DFT results

At the PBE0@PBE level, the (010) surface of Li2AgBr3 in C2/m (12.0 Å film) shows a theoretical energy gap of 4.7 eV.
At the PBEsol level, a (101)-oriented surface of white tin (tin) (t_film = 22.7 Å) shows a specific surface energy of 0.6 J m-2. Experimentally, Sn (I41/amd) has a mean surface energy of 0.685 J/m² (at the melting point).
According to PBEsol+D3(BJ), MgCdAl2Ga2O8 in Imm2, #44 (remark: doubtful: it includes the strain energy of another functional's geometry) has an excess enthalpy over a mechanical mixture of F-43m MgCdGa4O8 and F-43m MgCdAl4O8 of 3.127 meV/atom.
At the rVV10 level, NbMoS3 in P21/m shows a density of states N(E) averaged over approximately E_F ± 0.4 eV of 0.392 states/eV per atom.
According to MEAM (force field), AlNi5 in C2/m, #12 has a ΔH_mix from the Fm-3m end members Al and Ni of -223.5 meV/atom.
According to LDA, the (001) surface of Cu in Fm-3m (5.4 Å film) has a specific surface energy of 2.0 J m-2. In experiments on Cu (Fm-3m), the mean surface energy is 1.65 J/m² (solid-vapor).
According to r²SCAN, a (100)-oriented surface of Hf2N2O in C2/m, #12 (t_film = 4.4 Å) has a specific surface energy of 2.0 J m-2.
According to RPBE, a (010)-oriented surface of Na2CuO2 in Immm, #71 (t_film = 9.1 Å) (remark: doubtful) has a work function Φ of 2.3 eV.
According to PET-MAD-S 1.6 (machine-learned potential), SrHfSbBi in R3m has a C44 of 43.80 GPa, a Poisson's ratio from the Hill-averaged bulk and shear moduli of 0.243, a longitudinal acoustic velocity (polycrystalline average) of 3.432 km s⁻¹, a transverse sound velocity v_t of the polycrystalline aggregate of 2.000 km s⁻¹ and an elastic Debye temperature θ_D of 210.2 K.
At the PBE level, a (100)-oriented surface of ordered W0.4Mo0.6 in C2/m, #12 (t_film = 19.4 Å) shows a work function Φ of 4.1 eV.
According to PBE, neutral C_i in cubic diamond (carbon) (simulation box of 54 atoms) (remark: doubtful: the moment doesn't fit the electron count, so bands are partly filled on this k-mesh) has a net spin magnetic moment per cell of 0.967 Bohr magnetons and a largest local magnetic moment (spin contribution) of 0.215 Bohr magnetons.
At the r²SCAN level, Si_P (site 2 of 4) in B2Al3P4As in R3m, #160 (substitution level 1/16) shows a substitution energy of 1.0 eV.
According to MACE-MPA-0 (machine-learned potential), the (100) surface of MoP2 in C2/m (3.7 Å film) has a specific surface energy of 1.4 J m-2.
According to PBEsol, neutral Mo_i in ordered W0.5Mo0.5S2 in P-6m2, #187 (24-atom supercell, referenced to the pure elements) (remark: doubtful: it includes the strain energy of another functional's geometry) has a defect formation energy of 2.5 eV.
At the optB88-vdW level, Pt6LiPd3 in Pm, #6 (remark: doubtful: it includes the strain energy of another functional's geometry) shows an excess enthalpy over a mechanical mixture of R-3m Pt3Pd2 and R-3m Pt3Li2 of -25.36 meV/atom.
At the r2SCAN+SOC level, the (100) surface of Pt4GeSi in C2/m (10.0 Å film) shows a theoretical energy gap of 0.0 eV.
At the PET-MAD-S 1.6 (machine-learned potential) level, AuCuSn8 in C222, #21 shows a lowest optical phonon frequency at Γ (imaginary shown as negative) of 32.98 cm⁻¹.
At the PBEsol level, a (110)-oriented surface of B2 ruthenium aluminide (t_film = 12.6 Å) shows a density of states N(E) averaged over approximately E_F ± 0.2 eV of 0.920 states/eV per atom.
At the PBEsol+SOC level, Br_N in rock-salt thorium mononitride in Fm-3m, #225 (substitution level 1/16) shows a density of states N(E) averaged over approximately E_F ± 0.4 eV of 0.442 states/eV per atom.
According to HSE06, Li5NCl2 in R-3m has a theoretical E_g (direct) of 3.245 eV.
At the revTPSS level, NaSc3HgSb3As in R3m (remark: doubtful: it includes the strain energy of another functional's geometry) shows an excess enthalpy over a mechanical mixture of P-43m NaSc3HgSb4 and P-43m NaSc3HgAs4 of -1.880 meV/atom.
At the PBEsol level, a (010)-oriented surface of WMo2 in Fmmm, #69 (t_film = 6.7 Å) shows a specific surface energy of 3.3 J m-2.
According to RPBE, N_O (site 4 of 5) in ordered Mg0.4Zn0.6O in R3m, #160 (20% N-doped) has a net spin magnetic moment per cell of 0.960 Bohr magnetons and a largest local magnetic moment (spin contribution) of 0.673 Bohr magnetons.
According to r²SCAN, neutral C_i in TiWAl6 in P4/mmm, #123 (simulation box of 32 atoms) has a density of states N(E) averaged over approximately E_F ± 0.4 eV of 0.285 states/eV per atom.
At the PBEsol level, a two-dimensional crystal of MgI2 (magnesium iodide) shows a conduction band minimum below the vacuum level of 2.8 eV.
According to PBEsol, a (11-20)-oriented surface of HgSnN2 in R3m, #160 (t_film = 3.6 Å) has a nearest-neighbor distance averaged over all atoms of 1.991 Å, a distance between the top and bottom atomic planes of the slab of 2.301 Å and a shortest nearest-neighbor distance of 1.954 Å.
According to PBE, a (110)-oriented surface of Li3Mg2 in C2/m, #12 (t_film = 9.1 Å) has a nearest-neighbor distance averaged over all atoms of 2.916 Å, a distance between the top and bottom atomic planes of the slab of 7.956 Å and a shortest nearest-neighbor distance of 2.889 Å.
At the PBEsol level, neutral Mo_W in ordered W0.5Mo0.5N in P6_3/mmc, #194 (32-atom supercell, referenced to the pure elements) shows a defect formation energy of -0.6 eV.
At the PBEsol level, TaWMo2Si8 in Pmmm, #47 shows a density of states N(E) averaged over approximately E_F ± 0.4 eV of 0.215 states/eV per atom.
According to r²SCAN, C substituting for N (next to 3 Al and 3 Sc) in YScAlN3 in P3m1 (1 in 12) has a theoretical HOMO-LUMO energy gap ΔE_HL of 0.000 eV.
According to PBE, a (10-10)-oriented surface of CoZn in P6_3/mmc, #194 (t_film = 4.5 Å) has a magnetic moment of 0.7 μ_B/atom.
According to PBEsol, neutral V_N (site 4 of 6) in Y4InAlN6 in P3m1, #156 (36-atom supercell, referenced to the pure elements) has a defect formation energy of 3.1 eV.